Simulation summary

the gas-phase reaction MoO(NEt2)4 → MoO(NEt2)3 + NEt2
functional: a collision-limit estimate on r2SCAN-D4//PBE0-D3(BJ)
remark: not checked against measurements
upper bound on log10(k∞/s⁻¹) at 200 °C: 5.8
upper bound on log10(k∞/s⁻¹) at 300 °C: 8.6
upper bound on log10(k∞/s⁻¹) at 400 °C: 10.6

polar orthorhombic (Pca21) HfO2 with Sr on 3.12% of the cation sites and compensating vacancies on 1.56% of the O sites, clamped to the polar phase's (111) plane at +3% biaxial strain, in its own lowest orientation, one quasi-random Hf31SrO63 cell
functional: HSE06 on r2SCAN+rVV10 geometries
remark: not checked against measurements
computed band-gap energy (counting any defect levels): 5.34 eV

3C-SiC (F-43m), Hf on C's site, neutral, Hf relaxed off the site, like an interstitial beside a vacancy
functional: HSE06 (partly with r2SCAN force constants) + T-matrix
remark: not checked against measurements; from a small supercell, whose images affect the defect strongly
phonon-scattering resonance frequency f_res: 3.2 THz

C segregated to the coincidence interface between Ru(0001) and N-terminated wurtzite AlN(000-1), most stable interstitial site, solute density one per 0.76 nm², cells matched 4:3 at the surfaces, in-plane twist 30°, AlN strains 0.5% and 0.5%
functional: r2SCAN
remark: not checked against measurements; an idealized interface, with no sites tried inside the AlN
solute trapping energy relative to an interstitial site in bulk Ru, negative if trapped: -0.72 eV

perovskite CaTiO3 with 1 substitutional Y_Ti and 1 interstitial H in 8 formula units, lowest-energy configuration found, zero stress, space group P1
functional: DD-PBE0 on r2SCAN+rVV10 geometries
remark: not checked against measurements
computed band-gap energy: 4.28 eV

Br-covered Ag(111) (0.9 Br atoms per nm² on the terrace), etch step *AgBr + *Br → AgBr2(g) (the Ag is an adatom, and takes Br from the terrace), 1.15 nm² supercell
functional: r2SCAN+rVV10
ZPVE correction to the reaction barrier: -0.01 eV

gas-phase dissociative ionization e⁻ + Ge(vinyl)2 → Ge(vinyl)⁺ + C2H3 + 2 e⁻
functional: CCSD(T)//ωB97X-D3(BJ)
remark: not checked against measurements
0 K thermochemical threshold energy: 10.11 eV

clean Pt(111), reaction Hf(NMe2)4 → Hf(NMe2)3* + NMe2* (Hf(NMe2)4 = tetrakis(dimethylamido)hafnium), 10 Pa gas pressure, 1.07 nm² cell
functional: transition-state theory on r2SCAN+rVV10
remark: this method missed its lab check on sticking probabilities; a higher saddle may lie on the way; crowded by its periodic images; its electronic state is in doubt; with estimated vibrations
log10(A / s⁻¹) for the reaction from the adsorbed state at 250 °C: 12.5
log10 of the forward rate constant from the adsorbed state (s⁻¹) at 250 °C: 4.0

Nb–N bond cleavage in NbO(OH)2-NHNbO(OH)2 (a cluster model of the oxidized niobium nitride surface) by F⁻ in aqueous solution, 3 additional explicit water molecules, 1 M etchant, pathway in which the metal first binds the incoming group
functional: PBE0-D3(BJ)/SMD//B3LYP-D4
remark: this method missed its lab check; the vibrations don't confirm a saddle; includes the metal's uptake of water; the metal may hold too few waters; forms with a further bridge, which can be much lower, were left out
ΔG of TS2 vs. separated reactants (Nb–N cleavage, 25 °C): -34.1 kJ/mol

OH-terminated amorphous SiO2 (4.1 OH nm⁻²), reaction [C2H5O]* + MoCl5 → Cl* + [C2H5O]MoCl4 at a full inhibitor layer of ethanol (bound by EtOH + OH* → C2H5O* + H2O; 3.4 per nm²), surface cell area 1.45 nm²
functional: r2SCAN+rVV10
remark: not checked against measurements; one patch of a glass that a learned potential made; the slab has a lower form
E_TS − E(separated reactants): 0.41 eV
activation barrier from the adsorbed state: 1.03 eV
E(adsorbed products) − E(separated reactants): -0.78 eV
ΔE, separated reactants → separated products: -0.01 eV

ZrSiO4 (I41/amd), vacancy of Zr, in its lowest form at each charge
functional: HSE06
remark: not checked against measurements
ΔE_form at ε_vol = -1.5% (hydrostatic), q = -2, E_F at VBM: 139 meV
ΔE_form at ε_vol = +1.5% (hydrostatic), q = -2, E_F at VBM: -196 meV
formation energy at -2% (001) biaxial strain relative to the unstrained crystal, charge state -2, Fermi level at the valence band maximum: 24 meV
formation energy at +2% (001) biaxial strain relative to the unstrained crystal, charge state -2, Fermi level at the valence band maximum: -355 meV
formation energy at -1% strain under [100] uniaxial stress relative to the unstrained crystal, charge state -2, energetically most favourable orientation, Fermi level at the valence band maximum: -36 meV
formation energy at +1% strain under [100] uniaxial stress relative to the unstrained crystal, charge state -2, energetically most favourable orientation, Fermi level at the valence band maximum: -126 meV

Sb in place of one Mo atom 4.1 Å below the Si-terminated Mo3Si(110) surface
functional: rev-vdW-DF2
remark: this method missed its lab check on pure metals
substitution energy of Sb for Mo (Sb referenced to gas-phase SbH3 minus 3/2 H2, Mo to solid Mo): 1.57 eV

the reaction CH3C(C)O* + O* → CH2C(C)O* + OH* on Mo(321)
functional: RPBE//rev-vdW-DF2
remark: not checked against measurements
ΔE_r (each adsorbed species calculated separately): 0.71 eV

wurtzite Al0.75Sc0.25N with Si on 4.17% of the cation sites and C on 4.17% of the anion sites, stress-free, one quasi-random Al34Sc12Si2C2N46 cell
functional: HSE06
remark: not checked against measurements
a-axis length: 3.223 Å
unit-cell parameter c: 4.985 Å

amorphous InGaZnO4 (a-InGaZnO4), In atom (with a share of the trapped electrons; neighbours O at 2.13, 2.20, 2.29 and 2.33 Å; nearest metal Zn at 2.66 Å; 1.62 Å from the defect) at an O vacancy (charge 0; the missing O was bonded to 1 In, 2 Ga and 1 Zn; nearest metals In at 1.6 Å, Zn at 2.0 Å, Ga at 2.3 Å, Ga at 2.5 Å and Ga at 2.8 Å)
functional: LAK ΔSCF on r2SCAN geometries
remark: not checked against measurements; a learned potential made the glass
core-electron binding energy shift ΔCEBE of In 3d from the In mean in the defect-free film: -0.61 eV

gas-phase dissociative ionization e⁻ + HtBu-amd → (CH3)2CNHC(CH3)NC(CH3)3 + CH3⁺ + 2 e⁻, parent molecule: N,N'-di-tert-butylacetamidine
functional: PBE0-D3(BJ)//ωB97X-D3(BJ)
0 K thermochemical threshold energy: 13.31 eV

amorphous indium gallium oxide with an atomic In:Ga ratio of 2:1, O atom (bonded to 3 In and 1 Ga at 1.87 to 2.64 Å), sample 2, generated by quenching, no defect introduced
functional: LAK on r2SCAN geometries
remark: such values missed their lab check; a learned potential made the glass
oxygen-17 quadrupolar coupling C_Q: 3.10 MHz

Re3N (P-6m2, hexagonal)
functional: r2SCAN
remark: not checked against measurements
(ρ₀λ)_a, constant mean free path: 10.4 ×10⁻¹⁶ Ω m²
c-axis ρ₀λ figure of merit in the constant-mean-free-path approximation: 6.23 ×10⁻¹⁶ Ω m²
orientation-averaged ρ₀λ figure of merit in the constant-mean-free-path approximation: 8.50 ×10⁻¹⁶ Ω m²

amorphous indium gallium oxide with an atomic In:Ga ratio of 3:1, O atom (bonded to 1 In and 2 Ga; 2.99 Å from the defect) at an O vacancy (charge 0; the missing O was bonded to 2 In and 1 Ga; nearest metals Ga at 1.6 Å, In at 2.0 Å, In at 2.6 Å, In at 2.9 Å and In at 3.7 Å)
functional: LAK on r2SCAN geometries
remark: such values missed their lab check; a learned potential made the glass
oxygen-17 quadrupolar coupling C_Q: 4.51 MHz

In-doped Si3Ge (P-4m2, 1.5×10²¹ cm⁻³, 12.5% of Ge sites substituted), neutral dopants arranged periodically in an ordered alloy, fixed undoped r2SCAN cell, without spin-orbit interaction
functional: HSE06 on r2SCAN geometries
remark: this method missed its lab check; the mass is rough, as the band is strongly mixed
optical (conductivity) effective mass of holes: 0.375 m_0
ħω_p: 2.35 eV

gas-phase reaction SiH(OMe)3 → SiH(OMe)2 + OMe
functional: a collision-limit estimate on PBE0-D3(BJ)
remark: not checked against measurements
upper bound on log10(k∞/s⁻¹) at 200 °C: -33.2
upper bound on log10(k∞/s⁻¹) at 300 °C: -24.0
upper bound on log10(k∞/s⁻¹) at 400 °C: -17.6

bare W(110), reaction [C2H5O]* + Hf(MeCp)2Me(OMe) → Me* + [C2H5O]Hf(MeCp)2(OMe) (Hf(MeCp)2Me(OMe) = methoxo(methyl)bis(methylcyclopentadienyl)hafnium) at a full inhibitor layer of ethanol (bound by EtOH → C2H5O* + ½ H2; 6.7 per nm²), 1.48 nm² cell
functional: r2SCAN+rVV10
remark: an inhibitor lifts off the surface, over an unknown barrier; includes a rearrangement of the surface
transition-state Hf–O distance (reacting atoms): 1.98 Å
transition-state Hf–C distance (reacting atoms): 2.94 Å
transition-state C–W distance (reacting atoms): 3.61 Å

amorphous Ta2O5 with 4.7 OH per nm², reaction O-H* + MoO2Cl2 → O-MoO2Cl* + HCl at a full inhibitor layer of bis(dimethylamino)dimethylsilane (bound by SiMe2(NMe2)2 + H* → SiC4H12N* + C2H7N; 3.1 per nm²), 1.27 nm² cell, gas at 10 Pa
functional: transition-state theory on r2SCAN+rVV10
remark: not checked against measurements; an unconfirmed saddle; one patch of a glass that a learned potential made; the separated products may be too high; the slab has a lower form; with estimated vibrations
log10 of net reaction events per site per second at 250 °C, disregarding competing reactions: -5.3
log10 of net reaction events per site per second at 400 °C, disregarding competing reactions: -4.4
log10 of net reaction events per site per second at 550 °C, disregarding competing reactions: -3.7

polar Pca2₁ phase of Hf0.5Zr0.5O2 with 6.25 cat.% Ga and compensating vacancies on 1.56% of O sites, film orientation (001), biaxial strain +2%, one Hf15Zr15Ga2O63 SQS, switching path: uniform, via Pbcm, oxygen through the cation planes
functional: r2SCAN+rVV10
remark: not checked against measurements
ferroelectric switching energy barrier: 162.1 meV per formula unit
total energy change on polarization reversal with the dopant configuration frozen: 5.9 meV per formula unit
spontaneous polarization P_s (half the switched charge along c): 74.3 μC/cm²

amorphous In-Ga oxide (In:Ga = 1:5), In atom (neighbours O at 2.08, 2.09, 2.10, 2.31, 2.44 and 2.61 Å; nearest metal Ga at 3.11 Å; 6.82 Å from the defect) at an O vacancy holding one H (charge 0; as H on metal; the missing O was bonded to 3 Ga; nearest metals Ga at 1.6 Å, Ga at 1.9 Å, Ga at 2.3 Å, Ga at 3.4 Å and Ga at 3.6 Å)
functional: LAK on r2SCAN geometries
remark: not checked against measurements; a learned potential made the glass; the isotropic part lacks core polarization; this form is never the stable one in HSE06
¹¹⁵In isotropic hyperfine coupling constant: 53.0 MHz
principal hyperfine parameter A_ii of ¹¹⁵In (smallest in magnitude): 51.3 MHz
principal value of A(¹¹⁵In) with the second-largest magnitude: 51.6 MHz
largest-magnitude principal value of the ¹¹⁵In hyperfine tensor: 56.2 MHz

scandium trialuminide (Pm-3m, cubic), brittle cleavage parallel to the (110) crystallographic plane, L12 structure, cut between atomic planes 1.44 Å apart, with Al and Sc outermost on one side and Al on the other
functional: r2SCAN
normal traction T_n at rigid opening δ = 1.4 Å: 11.6 GPa
normal traction T_n at rigid opening δ = 1.9 Å: 7.12 GPa
normal traction T_n at rigid opening δ = 2.6 Å: 3.49 GPa
normal traction T_n at rigid opening δ = 3.6 Å: 1.18 GPa

oxygen–lanthanum neutral-atom pair in isolation, zero of energy at infinitely separated atoms, lowest electronic state obtained
functional: scalar-relativistic r2SCAN
remark: not checked against measurements
interaction energy at a separation of 0.6 Å: 490.1 eV
interaction energy at a separation of 0.7 Å: 297.7 eV

a shorted capacitor of wurtzite Al0.67Sc0.33N (0001) between Pt(111) electrodes, 8 cation planes thick, ordered alloy with zigzag chains of the rarer cation, fcc Pt strained to fit the film, abrupt single-domain model, with 2/3 N added for each outermost cation at its top interface, polarized away from the top interface, at the interface that the polarization points away from
functional: r2SCAN+rVV10
remark: not checked against measurements; an electrode reconstructed
areal density of N-N bonds: 3.6 per nm²
shortest length of N-N bonds: 1.37 Å
mean length of N-N bonds: 1.37 Å

gas-phase ion-pair formation e⁻ + GeH3(NHMe) → GeH3⁻ + NHMe⁺ (rearranged) + e⁻
functional: CCSD(T)//ωB97X-D3(BJ)
remark: not checked against measurements
0 K thermochemical threshold energy: 7.65 eV

antipolar Pbca phase of ZrO2 with B substituted on 12.5% of the cation sites and 3.12% of the O sites vacant for charge compensation, zero pressure, one Zr28B4O62 SQS
functional: PBEsol
remark: not checked against measurements
computed band-gap energy (counting any defect levels): 3.50 eV

gaseous Ni(iPr-amd), name: (N,N'-diisopropylacetamidinato)nickel
functional: B2GP-PLYP-D3(BJ)//ωB97X-D3(BJ)
remark: not checked against measurements
first vertical ionization energy: 6.50 eV
adiabatic ionisation energy: 6.32 eV
VEA: 0.23 eV

a free-standing (100) film of 6 cation layers cut from rutile (P42/mnm) TiO2, at -2% biaxial strain, bare
functional: LDA on r2SCAN+rVV10 geometries
remark: not checked against measurements
surface energy per unit area (mean of both faces, relative to the equally strained crystal): 1.11 J m⁻²
magnitude of the vacuum-level step across the film: 0.01 eV